amorphous 4:1:1 indium-gallium-zinc oxide, Ga atom (with a share of the trapped electrons; neighbours O at 1.86, 1.86 and 1.92 Å; nearest metal In at 2.61 Å; 2.62 Å from the defect) at an O vacancy holding one H (charge -1; as H on metal; the missing O was bonded to 3 In and 1 Ga; nearest metals In at 2.2 Å, In at 2.2 Å, Ga at 2.6 Å, In at 2.9 Å and In at 3.0 Å) / HSE06 on r2SCAN geometries (remark: such values missed their lab check; a learned potential made the glass; metals trap two of the electrons, and in HSE06 such forms are almost never as stable as charge +1; includes a lasting rearrangement of the glass) / quadrupole interaction constant C_Q of the ⁷¹Ga nucleus: -20.2 MHz / asymmetry parameter η of the electric field gradient tensor: 0.59